Simulation summary

We ran rev-vdW-DF2//r²SCAN+rVV10 on the reaction O-[C3H9Si]* + SiH2(NEt2)2 → O-SiH2(NEt2)* + [C3H9Si]NEt2 (SiH2(NEt2)2 = bis(diethylamino)silane) at a full inhibitor layer of (dimethylamino)trimethylsilane (bound by SiMe3(NMe2) + H* → SiC3H9* + C2H7N; 0.7 per nm²) on methylated amorphous SiO2 (a model of SiOCH), with 2.8 Si-CH3 and 1.4 OH per nm² (1.45 nm² cell) (remark: not checked against measurements; an unconfirmed saddle; one patch of a glass that a learned potential made; the slab may have a lower form) and found that its transition-state energy relative to the separated reactants is 1.12 eV and its barrier height measured from the adsorbed state is 1.84 eV.